DFT results

Crystal & Symmetry & Functional & Remark & m$_{h}$* (harmonic average over directions) [m_e] \\
\hline
S1 Se5 & P1, #1 & rev-vdW-DF2 & doubtful & 0.287 \\